- Li2CaPbCl6 in R3: PBE0 calculated smallest direct gap 5.955 eV
- ZrAu3NaTe4 in P-42m, no. 111, -3.6% equibiaxial strain in (100): vdW-DF-cx calculated smallest direct gap 0.737 eV
- Mg2BaSi2O7 in C2/c, no. 15, uniaxially strained by +2% along [100]: DFT-LDA calculated smallest direct gap 4.609 eV
- La2CaO4 in Cmcm, no. 63: DD-r2SCANH calculated smallest direct gap 5.037 eV